Within rev-vdW-DF2, N(ads) on the (Ni,Si)-terminated (010) face of NiSi (b < a < c setting, N coverage 1.7 nm⁻², lowest-energy site) is found to have a largest shift in a host atom's position of 0.20 angstrom and an E_strain(host) of 0.17 eV.

Within rev-vdW-DF2, atomic F on the Si/Ti-terminated TiSi(210) surface (axes b < c < a, the most weakly bound atom of an adsorbed layer of 10.3 F atoms/nm² (10 per cell), with the others left on the surface, most stable site) (remark: metastable, as a structure with a displaced host atom lies lower) is found to have a greatest distance moved by a host atom under the combined influence of the cell's F atoms of 0.40 angstrom and an elastic energy stored in the cell's host lattice by all its fluorine atoms of 2.49 eV.

Within rev-vdW-DF2, the transition state for diffusion of B into the Si-terminated C49-TiSi2(021) surface (axes a < c < b, 1.2 B atoms/nm², between its most stable site on the surface and that up to 2.37 Å deep) (remark: the real surface would probably be partly covered by its own adatoms; the saddle leads to a state with a displaced host atom) is found to have a largest shift in a host atom's position of 1.02 angstrom and an E_strain(host) of 1.14 eV.

the saddle-point configuration for an inward N hop at the Rh(100) surface (N loading 10.4 atoms/nm² (6 per cell), one atom—the most weakly bound—between its preferred sites ≤ 2.15 Å and 2.15–4.3 Å deep, rest of the layer on the surface) was studied in rev-vdW-DF2 (remark: a whole plane shifted sideways, so it may depend on the slab's size), where its greatest distance moved by a host atom under the combined influence of the cell's N atoms equals 1.26 angstrom and its elastic energy stored in the cell's host lattice by all its nitrogen atoms equals 5.15 eV.

interstitial carbon just below the aluminum-terminated (110) surface of Al₃Ta (C areal density 1.4 nm⁻², energetically preferred site in the top 2.15 Å of the solid) was studied in rev-vdW-DF2, where its largest shift in a host atom's position equals 0.27 angstrom and its E_strain(host) equals 0.43 eV.

Within rev-vdW-DF2, interstitial boron just below the ruthenium (101̄0) surface (most stable subsurface site at depths of 2.15 to 4.3 Å, 1.4 B per nm²) is found to have a largest shift in a host atom's position of 0.19 angstrom and an E_strain(host) of 0.90 eV.

Within rev-vdW-DF2, interstitial fluorine just below the molybdenum (100) surface (most stable subsurface site at depths of 2.15 to 4.3 Å, 1.3 F per nm²) is found to have a largest shift in a host atom's position of 0.41 angstrom and an E_strain(host) of 2.07 eV.

atomic Cl on the Al-terminated γ-TiAl(110) surface (indices of the four-atom cell, 1.5 Cl atoms/nm², most stable site) was studied in rev-vdW-DF2, where its largest shift in a host atom's position equals 0.08 angstrom and its E_strain(host) equals 0.06 eV.

the transition-state structure for F diffusing into RuAl(100) (Al termination) (weakest-bound atom of a 9.8 atoms/nm² F adlayer (7 per supercell), between its preferred adsorption site and its preferred subsurface site in the top 2.15 Å, others still adsorbed) was studied in rev-vdW-DF2 (remark: the saddle leads to a state with another adatom moved), where its greatest distance moved by a host atom under the combined influence of the cell's F atoms equals 1.75 angstrom and its elastic energy stored in the cell's host lattice by all its fluorine atoms equals 3.45 eV.

Within rev-vdW-DF2, subsurface interstitial F under the Si-terminated TaSi2(10-12) surface (the most weakly bound atom of an adsorbed layer of 4.9 F atoms/nm² (5 per cell), with the others left on the surface, most stable site up to 2.15 Å deep) (remark: a host atom moved far off its site) is found to have a greatest distance moved by a host atom under the combined influence of the cell's F atoms of 1.24 angstrom and an elastic energy stored in the cell's host lattice by all its fluorine atoms of 2.19 eV.

the transition-state structure for F diffusing into NiAl(100) (Al termination) (1.5 F/nm², most stable surface site ↔ most stable subsurface site within the top 2.15 Å) was studied in rev-vdW-DF2, where its largest shift in a host atom's position equals 0.86 angstrom and its E_strain(host) equals 1.85 eV.

Within rev-vdW-DF2, interstitial F in the subsurface of Al-terminated θ-CuAl₂(001) (F areal density 1.4 nm⁻², energetically preferred site in the top 2.15 Å of the solid) is found to have a largest shift in a host atom's position of 0.39 angstrom and an E_strain(host) of 0.88 eV.

Within rev-vdW-DF2, the transition state for diffusion of P into the Si-terminated hexagonal MoSi2(10-11) surface (1.4 P/nm², most stable surface site ↔ most stable subsurface site within the top 2.15 Å) (remark: the saddle leads to a state with a displaced host atom) is found to have a largest shift in a host atom's position of 1.60 angstrom and an E_strain(host) of 4.07 eV.

Within rev-vdW-DF2, the transition state for diffusion of B into the TiN(100) surface (1.4 B atoms/nm², between its most stable site on the surface and that up to 2.15 Å deep) (remark: magnetic, but relaxed without spin; the highest saddle may be that of a move along the surface; the saddle leads to a state with a displaced host atom) is found to have a largest shift in a host atom's position of 1.23 angstrom and an E_strain(host) of 4.61 eV.

interstitial boron just below the copper (110) surface (most stable subsurface site at depths of 2.15 to 4.3 Å, 1.8 B per nm²) was studied in rev-vdW-DF2, where its largest shift in a host atom's position equals 0.23 angstrom and its E_strain(host) equals 0.59 eV.

Within rev-vdW-DF2, atomic H on the ferromagnetic Co(0001) surface (least strongly bound atom of the H adlayer (14.7 nm⁻², 7 per cell), lowest-energy site, other adatoms remaining on the surface) is found to have a greatest distance moved by a host atom under the combined influence of the cell's H atoms of 0.04 angstrom and an elastic energy stored in the cell's host lattice by all its hydrogen atoms of 0.04 eV.

the transition-state structure for H diffusing into ScSi(010) (Sc termination) (axes c < a < b, the most weakly bound atom of an adsorbed layer of 10.3 H atoms/nm² (6 per cell), with the others left on the surface, between its most stable site up to 2.15 Å deep and that 2.15 to 4.3 Å deep) was studied in rev-vdW-DF2, where its greatest distance moved by a host atom under the combined influence of the cell's H atoms equals 0.31 angstrom and its elastic energy stored in the cell's host lattice by all its hydrogen atoms equals 0.98 eV.